DFT results

bare Ru(0001), reaction Hf(NMe2)4 → Hf(NMe2)3* + NMe2* (Hf(NMe2)4 = tetrakis(dimethylamido)hafnium) at a full inhibitor layer of pyridine (bound by pyridine → pyridine*; 2.5 per nm²), 1.57 nm² cell / r²SCAN+rVV10 (remark: not checked against measurements; from a constrained structure, not a true saddle) / transition-state energy relative to the separated reactants 1.18 eV / activation energy from the adsorbed state 2.14 eV / inhibitor-induced shift in transition-state energy (inhibited minus uninhibited surface, each at its best site) 4.38 eV
gaseous WO2F2, 10 Pa in 100 Pa N2 / unimolecular rate theory on CCSD(T)//PBE0-D3(BJ) (remark: the same calculation in ωB97M-V missed its lab check on main-group rates) / log10(k_max / s⁻¹) for total one-step unimolecular decomposition at 100 °C, with k_max an upper bound -63.2 / log10(k_max / s⁻¹) for total one-step unimolecular decomposition at 200 °C, with k_max an upper bound -46.4 / log10(k_max / s⁻¹) for total one-step unimolecular decomposition at 300 °C, with k_max an upper bound -35.6 / log10(k_max / s⁻¹) for total one-step unimolecular decomposition at 400 °C, with k_max an upper bound -28.1